At the r2SCAN level, Mg4Ir2InSi (space group P-6m2) shows a volume-normalized absorption cross section of a small nanosphere in water (400–700 nm) of 20 μm²/μm³ and a volume-normalized absorption cross section of a small nanosphere in water (700–1350 nm) of 6.6 μm²/μm³.

According to r2SCAN+rVV10, La6S3Sb2Si (space group C2/m, no. 12) has a real relative permittivity (n² − k²) at 633 nm of 6.5 and an optical dielectric constant (imaginary part, 633 nm) of 6.2.

According to r2SCAN, Ta2Te4Ti (space group C2/m, no. 12) has a number of electrons in occupied 5p states per Te atom of 4.3 and a barycentre of the filled part of the Te 5p band referenced to the Fermi energy of -3.68 eV.

At the r2SCAN level, ScZrCu4Ga2 (space group P-6m2) shows an elastic modulus c11 of 222 GPa, an elastic modulus c12 of 93.7 GPa, an elastic modulus c13 of 70.0 GPa, an elastic modulus c33 of 220 GPa and an elastic modulus c44 of 54.9 GPa.

At the r2SCAN+rVV10 level, Ba2Bi4PdRh3 (space group P-4m2, no. 115) shows a number of electrons in occupied 6s states per Bi atom of 1.7, a barycentre of the filled part of the Bi 6s band referenced to the Fermi energy of -11.21 eV, a number of electrons in occupied 6p states per Bi atom of 3.5 and a barycentre of the filled part of the Bi 6p band referenced to the Fermi energy of -3.12 eV.

At the r2SCAN level, Cu2MnPd4Te (space group R-3m, no. 166) shows a product of resistivity and electron mean free path along the least favourable axis of 65.6 ×10⁻¹⁶ Ω m².

According to r2SCAN, EuFe2Si2 (space group I4/mmm, no. 139) has a L* (CIELAB colour) of 75, a color coordinate a* of 0.00, a color parameter b* of 5 and a CIE 1976 a,b chroma of 5.

According to r2SCAN, CuSn2S4 (space group Fd-3m) has an average volume of copper atoms by Bader partitioning of 14.3 Å3, an average volume of tin atoms by Bader partitioning of 16.2 Å3 and an average volume of sulfur atoms by Bader partitioning of 25.4 Å3.

At the HSE06 level, ClCs4O (space group C2/c, no. 15) shows a theoretical energy band gap of 0.00 eV.

At the r2SCAN level, Fe4IrNi15 (space group P4/mmm, no. 123) shows a magnitude of the Fe spin magnetic moment with spin-orbit coupling of 3.17 Bohr magnetons, a magnitude of the Ni spin magnetic moment with spin-orbit coupling of 0.78 Bohr magnetons, a magnitude of the Ir spin magnetic moment with spin-orbit coupling of 0.69 Bohr magnetons and a total spin magnetic moment with spin-orbit coupling of 23.72 μB per formula unit.

At the r2SCAN+rVV10 level, Ca4SnBi2 (space group C2/m) shows an interband part of Im ε(ω) at a photon energy of 0.5 eV of 92, an interband part of Im ε(ω) at a photon energy of 0.75 eV of 35, an interband part of Im ε(ω) at a photon energy of 1 eV of 10, an interband part of Im ε(ω) at a photon energy of 1.25 eV of 5.2, an interband part of Im ε(ω) at a photon energy of 1.5 eV of 4.5 and an interband part of Im ε(ω) at a photon energy of 2 eV of 8.8.

At the r2SCAN+U level, MgTiMo(PO4)3 (space group R3c) shows a hole effective mass m_h* in the (001) plane of 6.4 m0 and a c-axis hole mass m_h,c of 7.8 m0.